First-principles data

oxygen-assisted abstraction RhCl(CO)2* + O* → RhCl(CO)* + CO2* on Rh(111) precovered with 6.0 O per nm², 1.01 nm² of surface per periodic cell
functional: rev-vdW-DF2
remark: the layer rearranges into a higher form than its reference, and a lower one may exist; the barrier may be too low, as DFT didn't follow the whole path
dTS(Rh-C), breaking bond: 2.09 Å
C···O distance in the TS geometry (bond making): 1.71 Å
absolute value of the transition-state imaginary frequency, frozen slab: 365 1/cm
net Bader charge on the adsorbate in the activated complex: -0.68 e
zero-point energy correction to the forward activation energy: -0.06 eV

Rh(CH2CHCH2)(CO)2(ads) → Rh(CO)2(ads) + CH2CHCH2(ads) on RhSi(011) with Si termination, MnP structure type, axes b < a < c
functional: rev-vdW-DF2
dTS(Rh-C), breaking bond: 2.67 Å
absolute value of the transition-state imaginary frequency, frozen slab: 40 1/cm
net Bader charge on the adsorbate in the activated complex: -0.96 e
zero-point energy correction to the forward activation energy: -0.03 eV

reaction Rh(CH3C(O)CC(CH3)O)(acac)* → Rh(acac)* + CH3C(O)CC(CH3)O* on Al/Rh-terminated RhAl(110), acac: acetylacetonate
functional: rev-vdW-DF2
remark: the barrier may be too low, as DFT didn't follow the whole path
dTS(Rh-C), breaking bond: 2.87 Å
absolute value of the transition-state imaginary frequency, frozen slab: 48 1/cm
net Bader charge on the adsorbate in the activated complex: -2.14 e
zero-point energy correction to the forward activation energy: -0.03 eV